Crystal  Case  Method  Remark  Result
gaseous CuBr2  name: copper dibromide  PBE0-D3(BJ)//ωB97X-D3(BJ)  not checked against measurements; the double hybrid and the other functionals disagree  vertical first electron affinity 3.89 eV; adiabatic electron affinity (AEA) 3.92 eV; vertical detachment energy (VDE) of the anion 4.04 eV
β-gallium oxide  V_O, neutral defect on the three-coordinate oxygen site bonded to two octahedral gallium atoms  PBEsol (partly with r²SCAN force constants) + T-matrix  not checked against measurements; a lower structure may have been missed; this charge state may not be the stable one  resonance frequency for phonon scattering 1.3 THz
an isolated pair of neutral Ba and Re atoms  lowest electronic state found  scalar-relativistic r²SCAN  -  excitation energy from the lowest to the next electron configuration found at 1.4 Å 0.02 eV; excitation energy from the lowest to the next electron configuration found at 1.5 Å 0.57 eV; excitation energy from the lowest to the next electron configuration found at 1.8 Å 0.57 eV; excitation energy from the lowest to the next electron configuration found at 2 Å 0.33 eV; excitation energy from the lowest to the next electron configuration found at 2.2 Å 0.85 eV; excitation energy from the lowest to the next electron configuration found at 2.4 Å 0.56 eV
bare Ru(0001) surface  N atom (bonded to O, and to 3 Ru of the surface) of intact adsorbed NO, adsorbed at a surface density of 0.99 × 10¹⁴ per cm²  r²SCAN ΔSCF on r²SCAN+rVV10 geometries  -  Fermi-referenced N 1s XPS binding energy calibrated to a single measured peak 399.78 eV
bare W(110) surface  C atom (in C4H10Ga; bonded to 3 H and C; C-C 1.53 Å) of reacted GaEt3 (split into C4H10Ga (on W) and C2H5 (on W)), adsorbed at a surface density of 0.88 × 10¹⁴ per cm²  r²SCAN on r²SCAN+rVV10 geometries  other products may be lower  Bader charge on C in the ground state 0.01 e
isolated Cd⁰–La⁰ atom pair  lowest electronic state found, unrestricted calculation  scalar-relativistic r²SCAN  -  expectation value of S² at a separation of 2.4 Å 3.76; expectation value of S² at a separation of 2.6 Å 3.76; expectation value of S² at a separation of 2.8 Å 3.76; expectation value of S² at a separation of 3 Å 3.76
4L-WS2 in the AbA/CaC/BcB/CbC configuration  stacking written from the bottom layer up, anion sites capitalized  rev-vdW-DF2 with spin-orbit coupling  not checked against measurements  avg. ESP at layer 2 atoms minus avg. ESP at layer 1 atoms (bottom-up numbering) 68.5 mV; avg. ESP at layer 3 atoms minus avg. ESP at layer 2 atoms (bottom-up numbering) 60.0 mV; avg. ESP at layer 4 atoms minus avg. ESP at layer 3 atoms (bottom-up numbering) -8.4 mV
Ru/MgO(100) (single adatom, bare surface)  before reaction with the surface  r²SCAN+rVV10  this method missed its lab check  energy required to remove the adatom from the surface to vacuum as a free atom 1.33 eV
the aqueous cleavage of the Ge-O bond of GeCl(OH)2-OGeH3 (a cluster model of GeO2) by H3PO4  3 further explicit waters, etchant at 1 mol/L, associative path  LC-ωPBE-D3(BJ)/SMD//B3LYP-D4  this method missed its lab check; in ωB97M-V/SMD it lies below a neighboring minimum, so is no barrier from that side  Gibbs free energy of TS3 (Ge-O bond cleavage) relative to the separated reactants at 25 °C 28.4 kJ/mol
gas-phase dissociative ionization e⁻ + TaCl4(SMe) → TaCl3(SMe) + Cl⁺ + 2 e⁻  -  PBE0-D3(BJ)//ωB97X-D3(BJ)  not checked against measurements  minimum energy thermochemically required for the reaction at 0 K 16.59 eV
SiHSiH_ad → 2 SiH_ad on Mo(321)  -  r²SCAN+rVV10//rev-vdW-DF2  the same calculation in rev-vdW-DF2 missed its lab check  intrinsic activation energy of the surface step, from the adsorbed reactant 0.53 eV
clean anatase-TiO2(101) slab  C atom (bonded to H and 2 O) of intact adsorbed HCOOH, adsorbed at a surface density of 0.86 × 10¹⁴ per cm²  r²SCAN ΔSCF on r²SCAN+rVV10 geometries  less sure, as electrons probably drifted into a level that the hole pulls down  C 1s core-level binding energy (CLBE, from the surface's pre-adsorption vacuum level, aligned to one measured peak) 294.94 eV